First-principles data

CoCu2Ni [P3m1, No. 156], (0001) in-plane biaxial strain of -0.8% / EAM (force field) / V/N: 11.4 Å3/atom
AlAs2In2Sb [P3m1, No. 156] / PET-OMAD-S (machine-learned potential) / V/N: 28.3 Å3/atom